DFT results

alpha-iron disilicide, indium substituting for silicon, site fraction 1/16 | GGA-PBEsol | substitution energy E_sub: 1.7 eV
La₂Rh₃GaSi₄ (#115), neutral silicon self-interstitial, 30 atoms/cell | DFT-LDA | density of states N(E) averaged over approximately EF ± 0.4 eV: 0.480 states/eV per atom
chromium sulfide chloride (CrSCl) (#156), isolated sheet, number of layers: 3 | HISS | net magnetization: 1.0 μB per atom
Sn2S3Te (P3m1), neutral S vacancy (site 5 of 6), 48-atom cell, from the pure elements | rVV10 | energy of formation: 1.4 eV